With PET-OMat-S (machine-learned potential), we obtain for Cu substituting for Pd in MgPd3Au3 in P63/m (1 in 12) a substitutional energy of 0.3 eV.
With PBEsol, we obtain for the (110) surface of CaC4O4 in I41/amd (7.3 Å film) a conduction band minimum below the vacuum level of 3.7 eV.